Simulation summary

MACE-MPA-0 (machine-learned potential) run on triclinic LiGe2H3O5 (P1, No. 1) finished: formation enthalpy = -1.40 eV per atom
r²SCAN run on trigonal SrMg2Bi2 (P-3m1, No. 164) finished: formation enthalpy = -0.76 eV per atom